Calculated properties

1T-HfSe2 (monolayer, free-standing), defect: In adatom | r²SCAN+rVV10 (remark: depends on the cell's size; not checked against measurements) | binding energy of the free neutral atom to the sheet (positive if bound) 2.21 eV
1T-ZrSe2 (monolayer, free-standing), defect: Pt adatom | r²SCAN+rVV10 (remark: not checked against measurements) | binding energy of the free neutral atom to the sheet (positive if bound) 5.04 eV